Formula & Space group & Theory & Longitudinal sound velocity vl (polycrystalline) [km/s] & Transverse acoustic velocity vT in polycrystalline form [km/s] & Elastic Debye temperature θD [K] \\
\hline
InGaAlAs3 & Cm, No. 8 & PBEsol & 4.779 & 2.684 & 306.3 \\
ordered Cu2ZnSi0.5Ge0.5Se2.5S1.5 & P1, No. 1 & PBEsol & 4.822 & 2.498 & 307.9 \\
ordered In0.5Al0.25Ga0.25S & C2, No. 5 & PBEsol & 2.325 & 1.516 & 167.4 \\
Ga2AlP2As & Imm2 & PBEsol & 5.992 & 3.449 & 413.1 \\
LaHfC & Pmmn & PBEsol & 3.152 & 1.837 & 220.4 \\
PdPt2Te3Se3 & R3 & PBEsol & 3.525 & 1.929 & 229.4 \\
Y3ZnAlIn & I4/mmm, No. 139 & HSE06 & 4.702 & 2.768 & 315.3 \\
Hf2RhZn & Fm-3m, No. 225 & PET-OMAD-S (machine-learned potential) & 3.820 & 1.468 & 191.7 \\